HSEsol predicts that Nb₂S (P4/nmm) has a near-Fermi-level density of states (DOS, window half-width ≈ 0.2 eV) of 0.460 states/eV per atom.
hybrid DFT (HSE06) predicts that In₂NiCu (P4/mmm) has a near-Fermi-level density of states (DOS, window half-width ≈ 0.2 eV) of 0.201 states/eV per atom and a mean magnitude of the group velocity on the Fermi surface of 11.72 10⁵ m/s.
HSE12s predicts that Pt₂NiGa (P4/mmm) (+6.75% shear strain between [001] and [100]) (remark: doubtful: the cells may be in different spin or electronic states, so their differences needn't come from the stated change) has a near-Fermi-level density of states (DOS, window half-width ≈ 0.2 eV) of 0.219 states/eV per atom, a spin polarization near E_F of -27.03 %, a max. atomic spin moment m_s of 1.595 μ_B and an E_strained − E_unstrained of -8.933 meV atom⁻¹.
DFT-PBEsol predicts that ErIrSi₃ (I4mm) has a near-Fermi-level density of states (DOS, window half-width ≈ 0.2 eV) of 1.606 states/eV per atom, a spin polarization near E_F of -84.23 % and a max. atomic spin moment m_s of 2.495 μ_B.